{"formula": "cubic CoScLiSb", "sg": "F4̄3m, #216", "xc": "r2SCAN", "me* (DOS) [mₑ]": 3.4, "NC (300 K) [per cm³]": 1.6e+20, "splitting between the lowest and second-lowest conduction bands [eV]": 1.05, "effective hole mass [mₑ]": 0.68, "density-of-states mass md* for holes [mₑ]": 4.1, "valence-band effective DOS at room temperature [per cm³]": 2.1e+20}
{"formula": "K2CaP2O6", "sg": "C2/m", "xc": "r2SCAN", "me* (DOS) [mₑ]": 0.73, "NC (300 K) [per cm³]": 1.6e+19, "splitting between the lowest and second-lowest conduction bands [eV]": 0.74, "effective hole mass [mₑ]": 1.5, "density-of-states mass md* for holes [mₑ]": 1.7, "valence-band effective DOS at room temperature [per cm³]": 5.7e+19}
{"formula": "GdPaO4", "sg": "R-3m", "xc": "r2SCAN", "me* (DOS) [mₑ]": 6.5, "NC (300 K) [per cm³]": 4.1e+20, "energy distance to the next-lowest conduction band with the same spin orientation [eV]": 0.00, "effective hole mass [mₑ]": 4.6, "density-of-states mass md* for holes [mₑ]": 7.7, "valence-band effective DOS at room temperature [per cm³]": 5.4e+20}
{"formula": "triclinic C₆H₁₂O₂", "sg": "P1̄, #2", "xc": "r²SCAN+rVV10", "me* (DOS) [mₑ]": 9.2, "NC (300 K) [per cm³]": 7e+20, "splitting between the lowest and second-lowest conduction bands [eV]": 0.08, "effective hole mass [mₑ]": 32, "density-of-states mass md* for holes [mₑ]": 18, "valence-band effective DOS at room temperature [per cm³]": 1.9e+21}